{"formula": "Zr2SSe3", "sg": "P-3m1", "xc": "HSE", "theoretical smallest direct gap [eV]": 1.241, "hole mass (harmonic mean over directions) [m_e]": 0.575}
{"formula": "SnH3Cl", "sg": "#36", "case": "P = 4 GPa", "xc": "DD-r2SCANH", "theoretical smallest direct gap [eV]": 6.787}
{"formula": "Al5In3P6As2", "sg": "#160", "xc": "HSE", "theoretical smallest direct gap [eV]": 1.781, "hole mass (harmonic mean over directions) [m_e]": 0.307}
{"formula": "PbTe2", "sg": "#58", "xc": "r²SCAN", "theoretical smallest direct gap [eV]": 0.648}
{"formula": "Ga2CdSe2Te2", "sg": "#5", "case": "in the MgGa2Se2Te2 lattice", "xc": "HSE", "theoretical smallest direct gap [eV]": 1.946}
{"formula": "Li6S2Se", "sg": "#139", "case": "(001) biaxial strain, ε∥ = +1.5%, ε⊥ = 0", "xc": "MN12-SX", "theoretical smallest direct gap [eV]": 4.199}
{"formula": "BaSnO3", "sg": "Cmcm", "xc": "GLLB-SC", "theoretical smallest direct gap [eV]": 4.674, "experiment": "BaSnO3 (cubic perovskite, Pm-3m): smallest direct gap = 3.5 eV (approximate)"}
{"formula": "TiHfN2S", "sg": "#107", "case": "(001) biaxial strain, ε∥ = +1%, ε⊥ = 0", "xc": "AM05", "theoretical smallest direct gap [eV]": 0.637}
{"formula": "α-zinc pyrovanadate", "case": "-1.5% strain applied along the [001] axis", "xc": "HSE", "theoretical smallest direct gap [eV]": 4.356, "energy relative to the unstrained cell [meV/atom]": 1.185, "uniaxial stress, positive in tension [GPa]": -1.857}
{"formula": "Al3InP2As2", "sg": "#8", "xc": "HSE", "theoretical smallest direct gap [eV]": 2.493}
{"formula": "Hg4MgTe5", "sg": "#119", "xc": "HSE", "theoretical smallest direct gap [eV]": 0.454}
{"formula": "Zn2MgSe3", "sg": "#157", "xc": "OFR2", "theoretical smallest direct gap [eV]": 1.854}